Simulation summary

Within PBEsol, Cs4CdZnPb2 [C2/m] is found to have a volume of 44.4 Å³/atom. Within HSE06, NaNbO2 [P-6m2] is found to have a mean electron effective mass of 0.90 m_e. Within HISS, LaFe [Cmcm] (same cell size and shape as LaPd) is found to have a density of states within about 0.2 eV of the Fermi level of 0.770 states/eV per atom, a spin polarisation near the Fermi level of -7.29 % and a largest spin moment on one atom of 3.253 μB. Au2CuGa [Fm-3m] (on the lattice of Au2CuSn) was studied in PBEsol, where its density of states within about 0.2 eV of the Fermi level equals 0.346 states/eV per atom and its mean Fermi velocity equals 10.11 10⁵ m/s. Within MACE-MPA-0 (machine-learned potential), Ti5Ru4Al [P4/mmm] is found to have a bulk modulus of 184 GPa. Within B3PW91, HfHgS2 [R-3m] is found to have a calculated band gap of 1.06 eV. Within LDA, TiVSi [P4/nmm] is found to have a density of states within about 0.2 eV of the Fermi level of 0.574 states/eV per atom. Within HSE06, KAg3CdC6N6 [P312] (+1.5% biaxial (0001) strain at constant perpendicular cell length) is found to have a calculated smallest direct gap of 3.603 eV.